DFT results

HSE06 on r2SCAN geometries predicts that an O atom (neighbours Ga at 1.90 Å (which has 4 O), Ga at 1.95 Å (4 O), Zn at 2.09 Å (4 O), In at 2.31 Å (4 O); 2.86 Å from the defect) at an O vacancy (charge +2; the missing O was bonded to 1 In and 2 Ga; nearest metals In at 2.1 Å, Ga at 2.6 Å, Ga at 2.6 Å, In at 3.3 Å and Zn at 3.4 Å) in amorphous InGaZnO4 of low density (5.53 g/cm³) (remark: such values missed their lab check; a learned potential made the glass; the sign means little, as η is near 1) has a C_Q (e²qQ/h) of ¹⁷O of -2.31 MHz and an asymmetry parameter η of the electric field gradient tensor of 0.97.